Simulation summary

* MnZnF4 in Pnc2, neutral F vacancy (next to 1 Mn and 2 Zn), 24-atom cell: r²SCAN0 (remark: not the ground state) calculated E_LUMO − E_HOMO 2.161 eV, net spin magnetisation per cell 19 μ_B, largest atomic spin magnetic moment 4.484 μ_B
* AsGaInSb in P222₁, bismuth at the antimony position, 1 in every 8 substituted: DFT (LDA) calculated E_LUMO − E_HOMO 0.000 eV
* CoSe, tellurium at the selenium position in a sheet, 1 in every 18 substituted: DFT-r2SCAN calculated E_LUMO − E_HOMO 0.000 eV
* As₆In₈PSb in Cm, lead at the indium position (site 8 of 8), 1 in every 16 substituted: r²SCAN+rVV10 calculated E_LUMO − E_HOMO 0.000 eV